DFT results

With r²SCAN, we obtain for La₂Cu₂GeSn [No. 187] a density of states within about 0.2 eV of the Fermi level of 0.376 states/eV per atom, a Drude plasma energy (in the basal plane) of 2.448 eV and a resistivity times mean free path, ρλ (in the basal plane) of 42.52 10⁻¹⁶ Ω m². Calculations on Ir5Rh [P4/mmm] with HSE06 yield a density of states within about 0.2 eV of the Fermi level of 0.741 states/eV per atom. With HISS+SOC, we obtain for CuAgSb₂ [No. 38] a density of states within about 0.2 eV of the Fermi level of 0.307 states/eV per atom and a mean Fermi velocity of 8.021 10⁵ m/s. With PBEsol, we obtain for RhV [No. 65] a density of states within about 0.2 eV of the Fermi level of 0.813 states/eV per atom, a mean Fermi velocity of 2.740 10⁵ m/s, a Drude plasma energy (mean over directions) of 4.043 eV and a resistivity times mean free path, ρλ (mean over directions) of 11.12 10⁻¹⁶ Ω m².